Simulation summary

With DFT (r2SCAN), we obtain for La3Ru4Si12 in No. 64 an atomic volume of 17.0 A^3/atom. Calculations on Sn4AsSe6 in No. 9 with r2SCAN+rVV10 yield an atomic volume of 28.3 A^3/atom. With DFT (r2SCAN), we obtain for Li3Ag3CuF8 in No. 12 an atomic volume of 11.8 A^3/atom. With r2SCAN+U, we obtain for Rb3CoO4 in No. 44 an atomic volume of 20.1 A^3/atom.